Crystal & Space group & Case & Functional & Remark & Result \\
\hline
monoclinic hafnium dioxide & No. 14 & Sr at the Hf position next to the O vacancy, q = -2, 3-fold coordinated O site, host O–Hf bond lengths 2.04–2.14 Å & r2SCAN & such values missed their lab check & initial-state O 1s binding-energy shift from the perfect crystal (mean over 2 atoms 3.3 Å from the defect's centre, the lower in value of 2 sorts there) -0.84 eV; initial-state O 1s binding-energy shift from the perfect crystal (one atom 3.3 Å from the defect's centre, the higher in value of 2 sorts there) -0.36 eV; initial-state O 1s binding-energy shift from the perfect crystal (one atom 3.5 Å from the defect's centre) -0.31 eV; initial-state O 1s binding-energy shift from the perfect crystal (one atom 3.9 Å from the defect's centre) -0.27 eV \\
gas-phase dissociative ionization e⁻ + ZrCl3(SMe) → ZrCl3 + SMe⁺ (rearranged) + 2 e⁻ & - & - & CCSD(T)//ωB97X-D3(BJ) & not checked against measurements & thermochemical threshold energy at 0 K 11.48 eV \\